Computed values

Crystal	Symmetry	Functional	Computed Eg [eV]
ordered Mg0.5Hg0.5Se	Cm, #8	HSE	1.48